Calculated properties

compound  system  theory  remark  result
gaseous W(CO)5(NCMe)  name: (acetonitrile)pentacarbonyltungsten  ωB97M-V//ωB97X-D3(BJ)  -  E(cation, optimized) − E(cation, neutral geometry) -0.22 eV; E⁻(R_anion) − E⁻(R_neutral) for an anion made of weakly interacting fragments -0.83 eV
gaseous WH2F3  name: trifluorodihydridotungsten  ωB97M-V//ωB97X-D3(BJ)  -  E(cation, optimized) − E(cation, neutral geometry) -0.40 eV
gaseous ZnEt2(py)  name: diethyl(pyridine)zinc  ωB97M-V//ωB97X-D3(BJ)  -  E(cation, optimized) − E(cation, neutral geometry) -0.90 eV
gaseous PCl2(NHMe)  name: dichloro(methylamino)phosphine  ωB97M-V//ωB97X-D3(BJ)  -  E(cation, optimized) − E(cation, neutral geometry) -1.03 eV
gaseous Se(NHMe)2  name: bis(methylamido)selenium  ωB97M-V//ωB97X-D3(BJ)  -  E(cation, optimized) − E(cation, neutral geometry) -0.88 eV
gaseous Ir(allyl)2  name: bis(allyl)iridium  ωB97M-V//ωB97X-D3(BJ)  spin-contaminated  E(cation, optimized) − E(cation, neutral geometry) -0.92 eV
gaseous BaH2  name: barium dihydride  ωB97M-V//ωB97X-D3(BJ)  -  energy of the rearranged cation relative to the cation at the neutral geometry -2.32 eV; energy change of the anion on relaxation from the neutral geometry -0.06 eV
gaseous Ga(C5Me5)Me  name: methyl(pentamethylcyclopentadienyl)gallium  ωB97M-V//ωB97X-D3(BJ)  -  E(cation, optimized) − E(cation, neutral geometry) -1.19 eV; anion energy change on relaxation from the neutral geometry (with rearrangement) -0.81 eV
gaseous ZnF(acac)  name: (acetylacetonato)fluorozinc  ωB97M-V//ωB97X-D3(BJ)  -  E(cation, optimized) − E(cation, neutral geometry) -0.40 eV; energy change of the anion on relaxation from the neutral geometry -0.26 eV
gaseous ZnEt(NHtBu)  name: (tert-butylamido)(ethyl)zinc  ωB97M-V//ωB97X-D3(BJ)  -  E(cation, optimized) − E(cation, neutral geometry) -0.21 eV
gaseous LaFCl2  name: dichlorofluorolanthanum  ωB97M-V//ωB97X-D3(BJ)  -  E(cation, optimized) − E(cation, neutral geometry) -1.28 eV; energy change of the anion on relaxation from the neutral geometry -0.08 eV
gaseous InEtCl  name: chloro(ethyl)indium  ωB97M-V//ωB97X-D3(BJ)  -  E(cation, optimized) − E(cation, neutral geometry) -0.98 eV; energy change of the anion on relaxation from the neutral geometry -0.38 eV
gaseous Mo(NH2)2  name: diamidomolybdenum  ωB97M-V//ωB97X-D3(BJ)  -  E(cation, optimized) − E(cation, neutral geometry) -0.38 eV; energy change of the anion on relaxation from the neutral geometry -0.05 eV
gaseous NHtBu  name: tert-butylaminyl radical  ωB97M-V//ωB97X-D3(BJ)  spin-contaminated  energy of the rearranged cation relative to the cation at the neutral geometry -4.95 eV
gaseous NiCl2(OMe2)  name: dichloro(dimethyl ether)nickel  ωB97M-V//ωB97X-D3(BJ)  a ground state's spin is unsure; spin-contaminated  E(cation, optimized) − E(cation, neutral geometry) -0.50 eV
gaseous GeMe2Br  name: bromodimethylgermanium  ωB97M-V//ωB97X-D3(BJ)  -  E(cation, optimized) − E(cation, neutral geometry) -1.06 eV; energy change of the anion on relaxation from the neutral geometry -0.81 eV